{"compound": "calcium difluoride (CaF2)", "space_group": "Pmc21", "system": "(010)-oriented surface, 16.7 Å film", "method": "PBEsol", "electron affinity [eV]": 1.9}
{"compound": "YAgF4", "space_group": "R-3m", "system": "(11-20)-oriented surface, 6.0 Å film", "method": "PBE", "electron affinity [eV]": 4.2}
{"compound": "ordered Hg0.5Zn0.5Se", "space_group": "P3m1", "system": "(11-20)-oriented surface, 6.2 Å film", "method": "PBE", "electron affinity [eV]": 3.9}
{"compound": "ordered BiSbSe0.5Te2.5", "system": "neutral antisite bismuth on the antimony sublattice in a sheet, 20-atom cell", "method": "PW91", "electron affinity [eV]": 4.4}
{"compound": "2H-tungsten(IV) telluride", "system": "isolated sheet, 2 layers", "method": "rVV10", "electron affinity [eV]": 3.8}
{"compound": "PbSnTe2", "system": "thin (110)-oriented layer, about 10 Å thick ({100} on the underlying cubic axes)", "method": "LDA", "electron affinity [eV]": 4.1}
{"compound": "LiBC5", "space_group": "Amm2", "system": "(010)-oriented surface, 7.6 Å film", "method": "PBEsol+D3(BJ)", "electron affinity [eV]": 4.5}
{"compound": "ordered Sn0.25Si0.25Ge0.5", "space_group": "R3m", "system": "(11-20)-oriented surface, 4.2 Å film, hydrogen-capped", "method": "PBE", "electron affinity [eV]": 3.2}
{"compound": "ScGaO3", "space_group": "R3c", "system": "(11-20)-oriented surface, 7.7 Å film", "method": "r²SCAN", "electron affinity [eV]": 3.5}
{"compound": "Li3AuS2", "space_group": "Ibam", "system": "(010)-oriented surface, 11.2 Å film", "method": "PBEsol", "electron affinity [eV]": 2.1}
{"compound": "CaHBr", "space_group": "P4/nmm", "system": "sheet, 2 layers", "method": "PBE+D3", "electron affinity [eV]": 2.7}
{"compound": "antifluorite sodium monoxide", "system": "(111)-oriented surface, 19.2 Å film", "method": "PBEsol", "electron affinity [eV]": 1.4}
{"compound": "InGaS2", "space_group": "P63mc", "system": "sheet, 1 layer", "method": "LDA", "remark": "doubtful", "electron affinity [eV]": 4.9}
{"compound": "Na2Li2TeSe", "space_group": "R3m", "system": "(11-20) surface, 4.7 Å film", "method": "PBE", "electron affinity [eV]": 1.5}
{"compound": "4H-carborundum", "system": "(10-10)-oriented surface, 8.1 Å film, hydrogen-capped", "method": "WC", "electron affinity [eV]": 2.3}
{"compound": "PbCdTe2", "space_group": "R-3m", "system": "(11-20) surface, 6.6 Å film", "method": "PBEsol", "electron affinity [eV]": 4.6}
{"compound": "α-quartz GeO2", "space_group": "P3221", "system": "(0001) surface, 9.5 Å film", "method": "PBE+D3", "electron affinity [eV]": 4.8}
{"compound": "gallium monoselenide (GaSe)", "system": "neutral selenium vacancy in a sheet, 36-atom cell", "method": "PBEsol", "electron affinity [eV]": 4.7}
{"compound": "SrH4O3", "space_group": "Pmc21", "system": "isolated sheet, 1 layer", "method": "revPBE+D3(BJ)", "electron affinity [eV]": 0.5}
{"compound": "AgBiS2", "space_group": "R-3m", "system": "(11-20) surface, 6.2 Å film", "method": "PBE", "electron affinity [eV]": 4.4}
{"compound": "Pb4S3O", "system": "isolated sheet", "method": "RPBE", "electron affinity [eV]": 2.5}
{"compound": "CdHgZnTe3", "space_group": "Imm2", "system": "(010)-oriented surface, 9.0 Å film", "method": "PBEsol", "electron affinity [eV]": 3.9}
{"compound": "thortveitite-type cadmium diarsenate", "system": "(110)-oriented surface, 10.9 Å film", "method": "PBEsol", "electron affinity [eV]": 5.4}
{"compound": "Hf2SnSO5", "system": "isolated sheet", "method": "PBE", "remark": "doubtful", "electron affinity [eV]": 4.6}
{"compound": "indium monophosphide (InP)", "system": "thin (110)-oriented layer, about 8 Å thick", "method": "BLYP", "electron affinity [eV]": 3.6}
{"compound": "ordered Hg0.5Zn0.5Te", "space_group": "R3m", "system": "(11-20)-oriented surface, 11.1 Å film", "method": "PBEsol", "electron affinity [eV]": 4.1}
{"compound": "w-indium mononitride", "system": "(11-20)-oriented surface, 7.2 Å film", "method": "PW91", "electron affinity [eV]": 4.9, "experiment": "InN (P63mc): electron affinity = 5.8 eV (approximate value)"}
{"compound": "wurtzite CdO", "space_group": "P63mc", "system": "(11-20) surface, 7.3 Å film", "method": "LDA", "electron affinity [eV]": 5.6}
{"compound": "MgZnO2", "space_group": "R-3m", "system": "(10-10) surface, 5.3 Å film", "method": "PBE", "electron affinity [eV]": 3.8}
{"compound": "galena (lead monosulfide)", "space_group": "Fm-3m", "system": "(001)-oriented surface, 17.7 Å film", "method": "r2SCAN+rVV10", "electron affinity [eV]": 3.3, "experiment": "PbS (Fm-3m): electron affinity = 4.6 eV (300 K)"}
{"compound": "B3N2As", "space_group": "Imm2", "system": "(100)-oriented surface, 4.3 Å film", "method": "LDA", "electron affinity [eV]": 5.7}
{"compound": "Sr2NI", "space_group": "R-3m", "system": "(11-20) surface, 5.9 Å film", "method": "PBEsol", "electron affinity [eV]": 2.4}